ScInS2 (R-3m), (11-20) surface, 5.5 Å film by HSE06 -> ionisation energy 4.62 eV
WSTe, substitutional Bi on the Te site (Bi$_{\mathrm{Te}}$) in a sheet, 1 in 12 by r²SCAN+rVV10 (remark: doubtful) -> ionisation energy 4.97 eV
BaCuBi (I41md), (110) surface, 6.6 Å film by HISS -> ionisation energy 3.83 eV
rhombohedral SrPdF$_{6}$ (11$\bar{2}$0) (R$\bar{3}$m), 3.6 Å film by PBEsol -> ionisation energy 8.11 eV
trigonal AlSCl (P3m1), sheet, 1 layer by LDA (remark: doubtful) -> ionisation energy 7.85 eV
trigonal Hf$_{2}$ZrSiC$_{4}$ (11$\bar{2}$0) (P3m1), 8.7 Å film by HSE06 -> ionisation energy 3.86 eV
monoclinic Pb$_{3}$Se$_{2}$Te (110) (P2/m), 11.4 Å film by LDA -> ionisation energy 4.70 eV
rhombohedral HgZnSSe (11$\bar{2}$0) (R3m), 4.0 Å film by HSE06 -> ionisation energy 6.38 eV
orthorhombic Ag$_{2}$GeS$_{2}$Te (100) (Imm2), 4.1 Å film by r2SCAN -> ionisation energy 5.45 eV
MnCO3 (P2/c), (001) surface, 11.6 Å film by r2SCAN (remark: not the ground state) -> ionisation energy 5.66 eV
KRbS4Sb2 (C2), (100) slab, slab thickness = 7.6 Å by HSE06 -> ionisation energy 4.66 eV
rhombohedral YZnAsO (11$\bar{2}$0) (R$\bar{3}$m), 3.9 Å film by r2SCAN -> ionisation energy 4.84 eV
KCuCl$_{2}$, (11-20) film, about 10 Å thick (on the ordered crystal's own axes) by HSE06 -> ionisation energy 6.52 eV
rhombohedral MgPbSe$_{2}$ (11$\bar{2}$0) (R3m), 10.0 Å film by PBEsol -> ionisation energy 4.87 eV
Bi$_{3}$InSb$_{2}$Te$_{9}$, sheet by HSE06 (remark: doubtful) -> ionisation energy 5.44 eV
tetragonal Ag$_{2}$ClBr (110) (I$\bar{4}$2d), 6.4 Å film by PBEsol -> ionisation energy 6.23 eV